Computed values

* rhombohedral AlBiO3 in R3c, point defect O_i: the study of a defect (r2SCAN, against HSE06's band edges) defect formation energy at mid-gap under the most favorable growth conditions 3.30 eV, formation energy of the interstitial with the Fermi level at midgap, referenced to the pure element 2.20 eV
* LiTi3O6 in Cm: DFT-r2SCAN shear modulus of elasticity 71 GPa, Young's modulus E 188 GPa
* CuCaAs2O7 in P21/c: DFT-r2SCAN density ρ 4.27 g/cm3, energy relative to the most stable decomposition products 26 meV atom⁻¹, atomization energy per atom 4.57 eV/atom
* NbSiO4 in Amm2: DFT-r2SCAN calculated band gap 0.77 eV
* pyrochlore Lu2Ge2O7 in Fd-3m: HSE06 (on a learned potential's structures, which DFT didn't relax again where its forces were small, with any size correction from that potential's own relaxations, and in HSE06's lattice) (remark: here with no correction for the supercell's size) HSE06 hybrid-functional 3D percolation barrier for oxygen vacancy hopping 0.53 eV
* AlZn2Y3(11-20) surface in P-3m1: r2SCAN+rVV10 surface energy per unit area 1.34 J/m^2
* Ni5O6(10-1) surface in C2/m: RPBE (remark: on (10−1), next to Ni and O) dissociative adsorption barrier of gas-phase H2 (RPBE) 0.60 eV, H2 dissociation TS energy (RPBE) 0.60 eV, DFT-RPBE energy of side-by-side H2 dissociation products -0.29 eV
* 8H-zinc sulfide: r2SCAN+rVV10 energy of the next band above the CBM at the same k-point, relative to the CBM 0.77 eV, smallest energy separation to the next band among states near the valence band maximum 0.00 eV, minimum eigenvalue of the hole effective-mass tensor 1.03 m_0, largest principal effective mass of holes 1.28 m_0, energy separation between the VBM and the opposite-spin valence band edge 0.00 eV, energy separation between the highest and second-highest valence bands at the VBM k-point 0.00 eV [experiment: ZnS (phase not stated): hole mass 0.58 m_e]